CaZnGaAl2 in I4mm by r2SCAN -> ωp 4.94 eV, root-mean-square Fermi velocity 9.90 ×10⁵ m/s, ρ·λ 20.6 ×10⁻¹⁶ Ω m², minimum plasma energy ħω_p 2.68 eV, plasma frequency along the direction where it is highest 5.75 eV, ρλ product along the best axis 15.4 ×10⁻¹⁶ Ω m²
orthorhombic AlCu in Pmmn by r2SCAN -> ωp 5.54 eV, root-mean-square Fermi velocity 9.24 ×10⁵ m/s, ρ·λ 16.0 ×10⁻¹⁶ Ω m², minimum plasma energy ħω_p 4.98 eV, plasma frequency along the direction where it is highest 6.02 eV, ρλ product along the best axis 13.8 ×10⁻¹⁶ Ω m²